Compound; Symmetry; Case; Method; Lattice constant a [angstrom]; Unit-cell edge length c [angstrom]; Crystallographic density D_x [g/cc]; ⟨d_NN⟩ [angstrom]; Minimum first-shell distance around Si [angstrom]; Maximum distance from Si to its first-shell neighbors [angstrom]
SnSi₇; R3; under biaxial strain of +1.5% in the (0001) plane; r2SCAN; 9.844; 5.747; 3.257; 2.384; 2.330; 2.635